formula; space group; method; minimum optical phonon frequency ω_min at the Γ point (imaginary modes negative) [cm-1]
Cu₂AsF; P4̄m2; revPBE; 24.54